Calculated properties

The initial uptake of bis(ethylbenzene)molybdenum with no inhibitor on amorphous WO<sub>3</sub> (a proxy for native W oxide) versus amorphous SiO<sub>2</sub> at OH surface densities of 4.1 and 4.1 nm⁻² respectively (p<sub>precursor</sub> = 10 Pa) was studied in transition-state theory on r²SCAN+rVV10 (no better than guessing on published processes) (remark: this method missed its lab check on sticking probabilities; first steps on ideal surfaces, not a film's selectivity; one patch of a glass that a learned potential made; the limits are for a further step that takes 1 s or no time; the slab has a lower form; this approach missed its lab check on selectivity; uptake on SiO2 is rough; uptake on oxidised W is rough), where its lower limit of log10 of the uptake rate on oxidized W over that on SiO<sub>2</sub> at 150 °C equals 5.9, its lower limit of log10 of the uptake rate on oxidized W over that on SiO<sub>2</sub> at 250 °C equals 3.4, its lower limit of log10 of the uptake rate on oxidized W over that on SiO<sub>2</sub> at 350 °C equals 2.6, its upper estimate of the log10 relative uptake rate, surface-oxidized W versus SiO<sub>2</sub>, at 150 °C equals 7.4, its upper estimate of the log10 relative uptake rate, surface-oxidized W versus SiO<sub>2</sub>, at 250 °C equals 9.7 and its upper estimate of the log10 relative uptake rate, surface-oxidized W versus SiO<sub>2</sub>, at 350 °C equals 8.1.